First-principles data

compound & symmetry & case & method & remark & result \\
\hline
InGaSSe & - & Pb-on-Ga substitution in a sheet, 1-in-9 replacement & DFT (PBEsol) & doubtful & net spin magnetic moment per cell 0.500 Bohr magnetons; max. atomic spin moment m$_s$ 0.060 Bohr magnetons \\
In5AlPSb5 & P1 & neutral P-on-Sb antisite (site 2 of 5), 36-atom cell & hybrid DFT (HSE06) & - & calculated maximum bandgap in the neighbourhood of the Fermi energy 0.237 eV; calculated ε(lowest unoccupied) − ε(highest occupied) 0.237 eV \\
triclinic Ca$_4$MnCoTa$_2$O$_{12}$ & P$\bar{1}$ & - & DFT (r2SCAN) & - & formation energy from the elements -2.9 eV atom⁻¹ \\
BaIn3Bi2 & C2/m & - & DFT (r2SCAN) & - & atomic volume 33 Å³/atom \\
tetragonal Ba$_4$P$_2$S & I4$_1$/amd & - & r²SCAN+D3(BJ) & - & calculated maximum bandgap in the neighbourhood of the Fermi energy 1.347 eV; calculated ε(lowest unoccupied) − ε(highest occupied) 1.347 eV \\
tetragonal Rb$_4$KF$_5$(110) surface & I4/m & 12.4 Å thin film & rev-vdW-DF2 & doubtful: it includes the strain energy of another functional's geometry & surface formation energy 0.4 J/m² \\
Heusler VCo$_2$Ga(110) surface & - & 4.0 Å thin film & DFT (PBEsol) & - & density of states within about 0.2 eV of the Fermi energy 1.236 states/eV per atom; max. atomic spin moment m$_s$ 0.000 Bohr magnetons \\
Ga3NAsSb & Imm2 & (100) surface, 5.6 Å film & DFT (r2SCAN) & - & surface formation energy 0.6 J/m² \\
tetragonal Nb$_3$Au$_2$(110) surface & I4/mmm & 4.8 Å thin film & r²SCAN+SOC & - & work function Φ 4.5 eV \\
tetragonal Fe$_5$Pt$_2$Pd$_2$Ni(110) surface & P4mm & 3.7 Å thin film & HSE12 & - & work function Φ 4.7 eV \\
Mg$_3$Ir$_2$PdIn$_3$ & - & slab cut parallel to the (10$\bar{1}$0) plane, thickness ≈ 13 Å, indices referred to the ordered cell, Al substituted for the outermost In & DFT (LDA) & - & calculated energy gap 0.0 eV \\
monoclinic Mo$_5$Si$_3$ & C2/c & Hf-on-Mo substitution (15-fold site), 1-in-20 replacement & DFT (r2SCAN) & - & density of states within about 0.4 eV of the Fermi energy 0.567 states/eV per atom \\
monoclinic CdSn$_5$Se$_6$(010) surface & C2/m & 12.5 Å thin film & hybrid DFT (HSE06) & - & calculated minimum direct band gap 1.343 eV \\
rhombohedral RbNbI$_6$ & R$\bar{3}$ & - & DFT (PBEsol) & - & formation energy from the elements -0.9 eV atom⁻¹ \\
tetragonal Mg$_4$Rh$_5$Zn(110) surface & P4/mmm & 8.7 Å thin film & PET-OMAD-S (machine-learned potential) & - & surface formation energy 1.7 J/m² \\
tetragonal Rb$_2$CuAuCl$_6$ & I4/mmm & - & r²SCAN+D3(BJ) & - & atomic volume 26 Å³/atom \\